DFT results

r2SCAN meta-GGA gives the point defect V_Hf^{×} in ordered Hf0.5Ti0.5O2 in P2_1 (calculated in a cell of 24 atoms) a net spin magnetisation per cell of 2 μB and a largest local magnetic moment (spin contribution) of 0.713 μB.